First-principles data

1. ligand-exchange pathway from TiI4 + AlH(CH3)2 to TiHI3 + Al(CH3)2I in the gas phase: ωB97X-D3(BJ) ΔS$_{rxn}$ at 298 K and 1 bar 25.8 J/(mol K), ΔZPE_rxn 1.0 kJ mol⁻¹
2. gas-phase reaction Ru(C2H5)Cp(CO) + SiH3OH → RuH(OSiH3)(C2H5)Cp(CO), second reactant: a molecular model of a lone silanol, in its smallest model; surface modeled: silica: ωB97X-D3(BJ) (remark: a species has a lower, rearranged form) ΔS$_{rxn}$ at 298 K and 1 bar -176.6 J/(mol K), ΔZPE_rxn 5.8 kJ mol⁻¹
3. the gas-phase addition MoOCl4 + NH3 → Mo(NH2)(OH)Cl4: ωB97X-D3(BJ) ΔS$_{rxn}$ at 298 K and 1 bar -138.6 J/(mol K), ΔZPE_rxn 8.4 kJ mol⁻¹
4. gas-phase insertion Pt(MeCp)(CH3)3 + SiCl2 → Pt(SiCl2CH3)(MeCp)(CH3)2: ωB97X-D3(BJ) ΔS$_{rxn}$ at 298 K and 1 bar -192.6 J/(mol K), ΔZPE_rxn 7.9 kJ mol⁻¹
5. abstraction reaction InCl$_{3}$ + SiCl$_{3}$ → InCl$_{2}$ + SiCl$_{4}$ in the gas phase: ωB97X-D3(BJ) ΔS$_{rxn}$ at 298 K and 1 bar -13.0 J/(mol K), ΔZPE_rxn 2.1 kJ mol⁻¹
6. the gas-phase oxidative addition RhCl3 + H2 → RhH2Cl3: ωB97X-D3(BJ) (remark: a ground state's spin is unsure; a species has a lower, rearranged form; the bond is only partly broken in the product) ΔS$_{rxn}$ at 298 K and 1 bar -107.2 J/(mol K), ΔZPE_rxn 13.5 kJ mol⁻¹
7. the gas-phase oxidative addition W(CO)5 + Si2H6 → W(SiH3)2(CO)5: ωB97X-D3(BJ) (remark: the bond is only partly broken in the product) ΔS$_{rxn}$ at 298 K and 1 bar -172.3 J/(mol K), ΔZPE_rxn 10.5 kJ mol⁻¹
8. gas-phase abstraction Ir(EtCp)(chd) + H → Ir(cyclo[C(CH2CH2)CHCHCHCH])(chd) + H2, chd: 1,3-cyclohexadiene: ωB97X-D3(BJ) ΔS$_{rxn}$ at 298 K and 1 bar 23.9 J/(mol K), ΔZPE_rxn -13.2 kJ mol⁻¹
9. the gas-phase reaction Si(CH3)3(N(CH3)2) + SiH3NHSiH3 → Si(CH3)3(N(SiH3)2) + HN(CH3)2, second reactant: a molecular model of an imide bridge; surface modeled: silicon nitride: ωB97X-D3(BJ) ΔS$_{rxn}$ at 298 K and 1 bar -20.0 J/(mol K), ΔZPE_rxn 4.8 kJ mol⁻¹
10. exchange reaction IrH(CO)$_{4}$(g) + Al(CH$_{3}$)$_{3}$(g) → Ir(CH$_{3}$)(CO)$_{4}$(g) + AlH(CH$_{3}$)$_{2}$(g): ωB97X-D3(BJ) ΔS$_{rxn}$ at 298 K and 1 bar -0.9 J/(mol K), ΔZPE_rxn 0.5 kJ mol⁻¹
11. the gas-phase ligand exchange SnCl2 + Zn(C2H5)2 → Sn(C2H5)Cl + Zn(C2H5)Cl: ωB97X-D3(BJ) ΔS$_{rxn}$ at 298 K and 1 bar 4.3 J/(mol K), ΔZPE_rxn 1.4 kJ mol⁻¹
12. gas-phase reaction MoOCl4 + Si(OOH)(OSiH3)3 → MoO(OOSi(OSiH3)3)Cl3 + HCl, second reactant: a molecular model of a hydroperoxide; surface modeled: silica: ωB97X-D3(BJ) (remark: the new group bends back onto the metal, which a surface may not allow) ΔS$_{rxn}$ at 298 K and 1 bar -70.8 J/(mol K), ΔZPE_rxn -8.4 kJ mol⁻¹